RPBE ΔSCF on r²SCAN+rVV10 geometries predicts that a surface Mo atom (bonded to O, H and 10 Mo; 1.2 Å below the adsorbate-free surface's top heavy atom; one of 5 alike) beside reacted trisilylamine (split into H6NSi3 (on Mo and O) and 3 × H (on Mo)) on Mo(110)-(2×1)-O (θ = 1/2, 3-fold hollow sites) (coverage = 0.89/nm2) (remark: its lab check passed, but had no case like this; other products may be lower) has a core-level Mo 3d5/2 binding energy (from the Fermi level, calibrated to one measured line) of 227.97 eV and a core-level Mo 3d5/2 binding-energy shift (relative to the substrate's own line) of 0.08 eV. HSE06 ΔSCF on r²SCAN+rVV10 geometries predicts that a Mo atom (in Cl2HMoOS; bonded to O, 2 Cl and S, and to O of the surface) of the adsorbed product of the step O-MoOCl3* + H2S → O-MoOCl2(SH)* + HCl (earlier: MoOCl4 binds at O-H and loses Cl as HCl) on α-cristobalite SiO2(101) with 4.9 single silanols per nm² (coverage 0.61 per nm²) (remark: its lab check passed, but had no case like this; its calibration, in a metal, may not carry over; the product may have lower forms; less sure, as electrons probably drifted into a level that the hole pulls down; functionals disagree widely; less sure for a transition metal in a compound) has a core-level Mo 3d5/2 binding energy (from the vacuum level of the adsorbate-free surface, calibrated to one measured line) of 239.72 eV. PBEsol ΔSCF on r²SCAN+rVV10 geometries predicts that a Mo atom (bonded to 2 O and 2 Cl, and to O of the surface) of intact adsorbed MoO2Cl2 on Ru(0001)-p(2×2)-O (θ = 1/4, hcp sites) (coverage = 0.99/nm2) (remark: its lab check passed, but had no case like this; its calibration, in a metal, may not carry over; at best metastable, as a reacted form is lower; about the mean of a spin-split line; less sure for a transition metal in a compound) has a core-level Mo 3d5/2 binding energy (from the Fermi level, calibrated to one measured line) of 229.30 eV. HSE06 ΔSCF on r²SCAN+rVV10 geometries gives a Mo atom (in ClMoO2; bonded to 2 O and Cl, and to O of the surface) of reacted MoO2Cl2 (split into ClMoO2 (on Hf and O) and Cl (on Hf)) on amorphous HfO2 with a surface fluorine density of 6.7 nm⁻² (coverage = 0.84/nm2) (remark: its lab check passed, but had no case like this; one small patch, and a learned potential made the glass; the surface is metastable, as it has a lower form; its calibration, in a metal, may not carry over; other products may be lower; less sure, as electrons probably drifted into a level that the hole pulls down; functionals disagree widely; less sure for a transition metal in a compound) a core-level Mo 3d5/2 binding energy (from the vacuum level of the adsorbate-free surface, calibrated to one measured line) of 239.32 eV. r²SCAN ΔSCF on r²SCAN+rVV10 geometries gives a Mo atom (bonded to 6 C, and to 2 Ir of the surface) of intact adsorbed Mo(CO)6 on bare Ir(111) surface (coverage = 0.98/nm2) (remark: its lab check passed, but had no case like this; its calibration, in a metal, may not carry over; at best metastable, as a reacted form is lower; less sure for a transition metal in a compound) a core-level Mo 3d5/2 binding energy (from the Fermi level, calibrated to one measured line) of 227.67 eV. PBEsol ΔSCF on r²SCAN+rVV10 geometries gives a Mo atom (in Cl3MoO; bonded to O and 3 Cl, and to Si of the surface) of reacted MoOCl4 (split into Cl3MoO (on Ni and Si) and Cl (on Si)) on pristine (010) facet of Pnma NiSi (smallest lattice constant b) (coverage = 0.89/nm2) (remark: its lab check passed, but had no case like this; the thin slab distorts; the surface is metastable, as it has a lower form; its calibration, in a metal, may not carry over; other products may be lower; less sure for a transition metal in a compound) a core-level Mo 3d5/2 binding energy (from the Fermi level, calibrated to one measured line) of 228.47 eV. r²SCAN ΔSCF predicts that a Mo atom (bonded to 1 O at 1.95 Å and 10 Mo at 2.62 to 3.25 Å; in the electrode's outer plane) in a stack of Mo(110)/amorphous SiO2/Mo(110) with an excess of 1.8 O atoms nm⁻² (remark: atoms' shifts narrowly missed their lab check; one small model of the interface; the stack has a lower, rebuilt form) has a core-level Mo 3d5/2 binding energy (from the Fermi level, calibrated to one measured line) of 228.28 eV and a core-level Mo 3d binding-energy shift (relative to the mean line inside the electrode) of 0.21 eV. r²SCAN ΔSCF on r²SCAN+rVV10 geometries predicts that a Mo atom (in ClMoO2; bonded to 2 O and Cl, and to W of the surface) of the adsorbed product of the step MoO2Cl2 → MoO2Cl* + Cl* on bare W(110) surface (coverage = 0.88/nm2) (remark: its lab check passed, but had no case like this; its calibration, in a metal, may not carry over; the product may have lower forms; less sure for a transition metal in a compound) has a core-level Mo 3d5/2 binding energy (from the Fermi level, calibrated to one measured line) of 228.54 eV.